We ran HSE on boron incorporated on the silicon sublattice adjacent to antisite silicon on the nitrogen sublattice in β-Si3N4 (charge +1, spin 1/2, on the N site with 3 Si at a mean 1.73 Å, about C1 symmetry, nucleus: B with 3 N at 1.51 to 1.55 Å and 1 Si at 2.17 Å, part of the defect, 2.17 Å from the atom with the most spin) (remark: in a test radical the isotropic part was over 25% off the all-electron value) and found that its smallest-magnitude ¹¹B A-tensor principal component is -13.7 MHz, its intermediate-magnitude principal value of the ¹¹B hyperfine tensor is -14.2 MHz, its largest-magnitude principal value of the ¹¹B hyperfine tensor is 17.5 MHz and its core contribution to A_iso(¹¹B) is -10.6 MHz.

We ran r²SCAN-D4//ωB97X-D3(BJ) on the reactant complex of the gas-phase ligand exchange Ti(CH3)CpCl2 + Al(CH3)3 → Ti(CH3)2CpCl + Al(CH3)2Cl (calculated as a singlet) (remark: not checked against measurements) and found that its relative enthalpy at 298 K (vs. separated reactants) is -39.7 kJ mol⁻¹.

When an In atom (bonded to 5 O; 2.78 Å from the defect) at interstitial H (charge +1; as a hydroxyl; nearest metals Zn at 2.4 Å, Zn at 2.6 Å, Ga at 2.6 Å, In at 2.8 Å and Ga at 2.8 Å) in amorphous 1:1:2 indium-gallium-zinc oxide is calculated with r²SCAN (remark: not checked against measurements; a learned potential made the glass; without the cell's charged background, about 0.2 eV higher per unit of positive charge; with the core hole its sign may differ), the In 1s binding energy shift in the initial-state approximation, relative to the In mean in the pristine film is 0.49 eV and the In 1s binding energy shift in the initial-state approximation, relative to the same atom without the defect is 0.57 eV.

When B at a vacancy trap on the N sublattice of WN (Pm-3m) (B adjacent to 6 W) is calculated with r²SCAN (remark: rough, from a coarse k-mesh), the relaxation volume is 5.1 Å³.